Simulation summary

At the r2SCAN+rVV10 level, P63/mmc Ru(0001) on R-3c PrAlO3(0001) shows a minimum distance across the interface d_min of 2.14 angstrom and an interface dipole barrier of 1.44 eV.

According to r2SCAN+rVV10, R-3m MoB2(10-11) on R3m GeTe(11-20) has a minimum distance across the interface d_min of 2.18 angstrom and an interface dipole barrier of -0.06 eV.

At the r2SCAN+rVV10 level, Cmc21 Si2N2O (010) with a P-6m2 NbN (10-10) overlayer shows a minimum distance across the interface d_min of 1.79 angstrom and an interface dipole barrier of -0.69 eV.

According to r2SCAN+rVV10, Pnma SrGd2O4 (001) with a P4/nmm ZrSiS (001) overlayer has a minimum distance across the interface d_min of 1.99 angstrom and an interface dipole barrier of 1.19 eV.

At the r2SCAN+rVV10 level, I-42d ZnSnAs2 (101) with a R-3m As (0001) overlayer shows a minimum distance across the interface d_min of 2.47 angstrom and an interface dipole barrier of 0.07 eV.

At the r2SCAN+rVV10 level, P-4m2 InGaAs2 (112) [zincblende (110)] with a Pnma PtSi (101) overlayer shows a minimum distance across the interface d_min of 2.39 angstrom and an interface dipole barrier of 0.58 eV.

According to r2SCAN+rVV10, P-3m1 AgScSe2 (10-12) with a P63/mmc Co (10-10) overlayer has a minimum distance across the interface d_min of 2.30 angstrom and an interface dipole barrier of 0.23 eV.

At the r2SCAN+rVV10 level, Pnma TiSi(001) on F-43m ZnSe(110) shows a minimum distance across the interface d_min of 2.35 angstrom and an interface dipole barrier of -0.58 eV.